formula  system  functional  remark  result
interstitial H near the interface of SiO2 with Al0.25Ga0.75N of either polarity  2.6 Å into the Al0.25Ga0.75N from interface 2, the N face, (000-1), of Al0.25Ga0.75N against SiO2, bonded to 1 N at charge +1, bonded to 3 Al at charge -1, Fermi level at the VBM of Al0.25Ga0.75N, against H2 molecules  HISS  one site in one model; its depth differs with its charge; not checked against measurements  formation energy (charge -1) 5.08 eV
interstitial O near the interface of HfO2 on Si(001)  0.5 Å into the Si from interface 2, the lower (001) face of Si against HfO2, bonded to 2 Si at charge 0, Fermi level at the VBM of Si, against O2 molecules  r2SCAN  one site in one model; not checked against measurements  formation energy (charge 0) -4.10 eV
ZrSe2-supported SnSSe layer (S-Sn-Se bottom to top) under the AbC AcB → AbC BaC sliding transition  stacking written from the bottom layer up, anion sites capitalized, lattice mismatch fully accommodated by strain  LDA  not checked against measurements  lattice constant 3.702 Å
ZrCl4 adsorbed on TiN(111), with a full layer of F in the places of the next N  coverage 1.08 per nm², reacted: split into ZrCl3 (on F) and Cl (on Ti), 1 Zr-Cl bond opened  rev-vdW-DF2  not checked against measurements; an idealized termination; other products may be lower  reactive adsorption energy from the gas (negative if exothermic) -0.27 eV